First-principles data

Zr3O (#167), relaxed using the r2SCAN functional; r2SCAN; mean Fermi velocity 3.16 ×10⁵ m/s
Zr2Ni2In (P4/mbm), r2SCAN structure; HSE06; mean Fermi velocity 5.01 ×10⁵ m/s
SrAu2Si2 (I4/mmm), r2SCAN structure; HSE06; mean Fermi velocity 10.4 ×10⁵ m/s
Cu2ScAl (Fm-3m), r2SCAN structure; PBEsol; mean Fermi velocity 6.35 ×10⁵ m/s
WC-type tantalum(III) nitride, relaxed using the r2SCAN functional; LAK (remark: its Fermi surface is small, so slight doping could change this greatly); mean Fermi velocity 4.66 ×10⁵ m/s
RhB (P63/mmc), r2SCAN structure; r2SCAN + spin-orbit coupling; mean Fermi velocity 8.64 ×10⁵ m/s
GaNiLu (#62), r2SCAN cell and atomic positions, with c > a > b; r2SCAN; mean Fermi velocity 4.36 ×10⁵ m/s
La3B2N4 (#71), relaxed using the r2SCAN functional, a the shortest axis and c the longest; HSE06; mean Fermi velocity 6.76 ×10⁵ m/s
NiAs-type SnAu, relaxed using the r2SCAN functional; PBEsol; mean Fermi velocity 12.0 ×10⁵ m/s
RhLuGe (#62), r2SCAN cell and atomic positions, with c > a > b; HSE06; mean Fermi velocity 4.93 ×10⁵ m/s
Co2ZrSi2 (#139), relaxed using the r2SCAN functional; r2SCAN + spin-orbit coupling; mean Fermi velocity 5.12 ×10⁵ m/s
Al2Ti5C3 (#166), relaxed using the r2SCAN functional; HSE06; mean Fermi velocity 5.66 ×10⁵ m/s
Sn3Zr5Se (#193), relaxed using the r2SCAN functional; r2SCAN; mean Fermi velocity 3.81 ×10⁵ m/s
NbInS2 (#187), relaxed using the r2SCAN functional; r2SCAN + spin-orbit coupling; mean Fermi velocity 5.22 ×10⁵ m/s
gamma-Nb4N3 (I4/mmm), r2SCAN structure; LAK; mean Fermi velocity 6.61 ×10⁵ m/s
Sn3Au3K (#59), relaxed using the r2SCAN functional, a the shortest axis and c the longest; r2SCAN; mean Fermi velocity 7.55 ×10⁵ m/s